| crystal | space group | functional | maximum magnitude of the atomic-sphere moment μ(Np) [μ_B] | maximum magnitude of the atomic-sphere moment μ(Mo) [μ_B] |
|---|---|---|---|---|
| monoclinic Ca₂NpMoO₆ | P2₁/c, monoclinic | HSE | 2.00 | 1.63 |